Computed values

Rb4Tl4SrO5 (I4/mmm)
functional: r2SCAN+rVV10
ρ<sub>calc</sub>: 5.89 g/cm^3
decomposition energy ΔE<sub>d</sub> (compound minus competing phases): 190 meV atom⁻¹
cohesive energy per atom: 3.26 eV per atom

V<sub>2</sub>SiB<sub>2</sub> (P6<sub>3</sub>/mmc)
functional: r2SCAN
ρ<sub>calc</sub>: 5.01 g/cm^3
decomposition energy ΔE<sub>d</sub> (compound minus competing phases): 84 meV atom⁻¹
cohesive energy per atom: 5.95 eV per atom
DOS(E<sub>F</sub>): 0.43 per eV per atom

Ra3AsBr3 (Pm-3m, no. 221)
functional: r2SCAN+rVV10
ρ<sub>calc</sub>: 5.30 g/cm^3
decomposition energy ΔE<sub>d</sub> (compound minus competing phases): 69 meV atom⁻¹
cohesive energy per atom: 3.80 eV per atom

bismuth indate (R-3)
functional: r2SCAN+rVV10
ρ<sub>calc</sub>: 7.93 g/cm^3
decomposition energy ΔE<sub>d</sub> (compound minus competing phases): 79 meV atom⁻¹
cohesive energy per atom: 4.30 eV per atom

Be<sub>11</sub>C<sub>4</sub>N<sub>2</sub> (C2/m)
functional: r2SCAN+rVV10
ρ<sub>calc</sub>: 2.34 g/cm^3
cohesive energy per atom: 5.43 eV per atom

HfFeCo<sub>4</sub>Sn<sub>2</sub> (R-3m)
functional: r2SCAN
ρ<sub>calc</sub>: 10.34 g/cm^3
decomposition energy ΔE<sub>d</sub> (compound minus competing phases): 68 meV atom⁻¹
cohesive energy per atom: 4.74 eV per atom
DOS(E<sub>F</sub>): 0.20 per eV per atom

Li2HgSn (F-43m)
functional: r2SCAN+rVV10
ρ<sub>calc</sub>: 7.28 g/cm^3
decomposition energy ΔE<sub>d</sub> (compound minus competing phases): 4 meV atom⁻¹
cohesive energy per atom: 2.22 eV per atom
DOS(E<sub>F</sub>): 0.07 per eV per atom

NaW2CN2 (P63/mmc)
functional: PBE
ρ<sub>calc</sub>: 10.89 g/cm^3
decomposition energy ΔE<sub>d</sub> (compound minus competing phases): 27 meV atom⁻¹
cohesive energy per atom: 6.37 eV per atom
DOS(E<sub>F</sub>): 0.42 per eV per atom